Formula  Case  Theory  Remark  Mean energy of the lowest Ta d level in the conduction band (above the valence band edge) [eV]  Bottom of the lowest Ta d level in the conduction band (above the valence band edge) [eV]  Top of the lowest Ta d level in the conduction band (above the valence band edge) [eV]  Filling of the lowest Ta d level in the conduction band [%]  Share on Ta of the lowest Ta d level in the conduction band [%]
Ta-doped MgZnO2 (Pmc2₁), 6.25% Ta_Zn, 1.3×10²¹ cm⁻³  ordered (non-random) alloy, ordered array of neutral dopants, undoped-host r2SCAN cell, site point group Cs, SOC off  LAK on r2SCAN geometries  not checked against measurements; another form is close in energy, and other methods may prefer it; its carriers are neither clearly free nor bound  4.54  4.37  4.80  0.0  67